Computed values

| Formula | Symmetry | Case | Functional | Surface energy [J/m2] |
|---|---|---|---|---|
| IrCu₃(112̄0) slab | R3̄m | 6.5 Å slab | DFT-PBEsol | 2.3 |